compound	space group	system	functional	result
(11-21)-oriented Zn2SI2 surface	P3m1, No. 156	-	r2SCAN+rVV10	specific surface energy 0.19 J/m2
AgCuInGaS4	I-4	-	r2SCAN+rVV10	V/N 21.1 Å³/atom
Sr3SbBr3	Pmma, No. 51	-	DFT-r2SCAN	net magnetization 0.00 μ_B/atom
Ti4SiN3	P6_3/mmc, No. 194	-	DFT-HSE06	computed Eg 0.00 eV
Mn2Ni5Al	P4/mmm	-	DFT-r2SCAN	computed Eg 0.00 eV
GdTi4C2O4	Cmcm	(001) surface	DFT-r2SCAN	E_vac − EF 3.50 eV
Ag15CuCd8Ge8Se32	P1	(011) surface	DFT-r2SCAN	specific surface energy 0.33 J/m2
ZnAlCrS4	Imma	-	DFT-r2SCAN	site magnetic moment (max.) 2.75 μB; net magnetization 0.00 T; ferromagnetic stabilization energy relative to the lowest competing magnetic order -9 meV per magnetic atom
(001)-oriented W5Re2O22 surface	P-1, No. 2	-	r2SCAN+U+rVV10	electron affinity χ from a semilocal functional 7.07 eV; E_vac − E_VBM (semilocal DFT) 8.96 eV
Sc6ReN8	Fm-3m, No. 225	-	DFT-r2SCAN	formation enthalpy -1.67 eV per atom
(013)-oriented BaCu2P4 surface	Fddd, No. 70	-	DFT-r2SCAN	specific surface energy 0.61 J/m2
Hf5Si4	P41212	(101) surface	DFT-r2SCAN	specific surface energy 1.99 J/m2